DFT results

Crystal & System & Theory & Remark & ΔE$_{seg}$ for the most stable segregation site, bulk Mo substitutional reference (negative = attractive) [eV] \\
\hline
Au at the Σ5 (210)[001] symmetric tilt grain boundary in bcc Mo & one solute atom per 0.89 nm² & RPBE & the same calculation in r2SCAN missed its lab check & -1.29 \\